Computed values

Cu2Cr3NbS8 [R-3m] by SevenNet-0 (machine-learned potential) => lowest zone-center optical phonon frequency (negative if imaginary) -66.78 cm^-1
Ti4PbSiN2 [P2/m] by HSE => lowest zone-center optical phonon frequency (negative if imaginary) -42.66 cm^-1
AgAuPbO2 [C2/c] by LDA (remark: doubtful: it relaxed to a cell whose proportions differ from the given one's by over 8%) => lowest zone-center optical phonon frequency (negative if imaginary) 31.60 cm^-1
Bi2SO5 [P1] by GGA-PBEsol => lowest zone-center optical phonon frequency (negative if imaginary) 58.97 cm^-1
zirconium silicon telluride, ultrathin sheet, uniaxial strain of +3% parallel to the shortest primitive vector, no Poisson relaxation by GGA-PBEsol => lowest zone-center optical phonon frequency (negative if imaginary) 64.69 cm^-1
TiV2TaC4 [P2/m] by PET-OMat-S (machine-learned potential) => lowest zone-center optical phonon frequency (negative if imaginary) 127.7 cm^-1
CmCl3 [P63/m] by r²SCAN => lowest zone-center optical phonon frequency (negative if imaginary) 63.61 cm^-1
CrBrI2 [Cmcm] by rVV10 (remark: not the ground state) => lowest zone-center optical phonon frequency (negative if imaginary) 39.25 cm^-1
AgSbS16F6 [C2/c], at 0.5 GPa by HSE06+D3(BJ) => lowest zone-center optical phonon frequency (negative if imaginary) 27.65 cm^-1
Mo3Au5 [Pmm2] by PET-OMat-S (machine-learned potential) => lowest zone-center optical phonon frequency (negative if imaginary) 59.93 cm^-1
MgSc2GeO6 [P-6m2] by SevenNet-0 (machine-learned potential) => lowest zone-center optical phonon frequency (negative if imaginary) -127.4 cm^-1
Co2Cu [I4/mcm] by MACE-MPA-0 (machine-learned potential) => lowest zone-center optical phonon frequency (negative if imaginary) -32.66 cm^-1